First-principles data

Cd2Mg2SeTe3 [#6] by DFT-PBEsol -> bulk modulus 41 GPa
Ir6MnTi5 [#10] by DFT-PBEsol (remark: not the ground state) -> bulk modulus 238 GPa
Mg5O6V [#12] by DFT-PBEsol -> bulk modulus 165 GPa
AlMo5 [#12] by DFT-HSE06 -> bulk modulus 245 GPa
CoNi5 [#123] by DFT-PBEsol -> bulk modulus 234 GPa
Ag2Cu3 [#139] by DFT-PBEsol -> bulk modulus 143 GPa
GeP6Si2Zn3 [#5] by DFT-r2SCAN -> bulk modulus 91 GPa
Ni2SbSn [#57] by DFT-PBEsol -> bulk modulus 132 GPa
CSb2Sc2Y2 [#139] by PET-MAD-S 1.6 (machine-learned potential) -> bulk modulus 73 GPa
CaAg4ZnGa2 [R-3m] by PET-OMAD-S (machine-learned potential) -> bulk modulus 65 GPa
AlGa5P5Sb [#25] by DFT-PBEsol -> bulk modulus 78 GPa
Al3GaHg2Se4 [#8] by DFT-r2SCAN -> bulk modulus 20 GPa